amorphous HfO2 surface with an OH density of 6.7 nm⁻², reaction O-[C3H9Si]* + HfI4 → O-HfI3* + [C3H9Si]I at a full inhibitor layer of (dimethylamino)trimethylsilane (bound by SiMe3(NMe2) + H* → SiC3H9* + C2H7N; 2.5 per nm²), A = 1.19 nm², P = 10 Pa | transition-state theory on r2SCAN+rVV10 (remark: not checked against measurements; one patch of a glass that a learned potential made; with estimated vibrations) | log10 of the rate constant from the adsorbed state in s⁻¹ at 250 °C -8.0